With optB88-vdW, we obtain for CoNi₂Cu₂Al₅ [P4mm] a calculated band-gap energy of 0.00 eV.
With r2SCAN+rVV10, we obtain for C₂₄H₂₈N₂O₄ [C2/c] (under 3 GPa) a calculated band-gap energy of 1.51 eV.
Calculations on Gd₂Cu₂In [P4/mbm] with DFT-HSE06 yield a calculated band-gap energy of 0.00 eV.
With DFT-r2SCAN, we obtain for Na2MnF6 [C2/m] (on the lattice of Ag2MnF6) a calculated band-gap energy of 3.09 eV.
Calculations on NiGe₄ [P3₁21] with DFT-r2SCAN yield a calculated band-gap energy of 0.00 eV.
With HSEsol, we obtain for ordered Ga₀.₆₂₅Al₀.₃₇₅Te₀.₁₂₅Se₀.₈₇₅ [P3m1] (under 6 GPa) a calculated band-gap energy of 0.61 eV.
Calculations on CdO [Pnma] (with the lattice vectors of HgO) with HSE06+D3(BJ) yield a calculated band-gap energy of 0.97 eV. In the lab, unstrained CdO (Fm-3m) shows an optical gap of 2.5 eV.
Calculations on AgRu [R3̄m] with DFT-HSE06 yield a calculated band-gap energy of 0.00 eV.
With DFT-r2SCAN, we obtain for InVO₄ [I4₁/a] a calculated band-gap energy of 2.02 eV.
With DFT-PBEsol, we obtain for MoRh₂Pt [Pmm2] (ε_[010] = +1.5%, uniaxial) a calculated band-gap energy of 0.00 eV.
With rev-vdW-DF2, we obtain for ordered Hf₀.₈Ti₀.₂SeTe [P3m1] (ε = +1.5% along [11̄00], all other strain components zero) a calculated band-gap energy of 0.00 eV.
Calculations on Ba₄YSbO₈ [Cmmm] with DFT-HSE06 yield a calculated band-gap energy of 4.72 eV.